Computed values

According to r2SCAN meta-GGA, orthorhombic Y$_{6}$Mg$_{5}$Ga (No. 65) has a ΔE$_{f}$ of -0.21 eV atom⁻¹.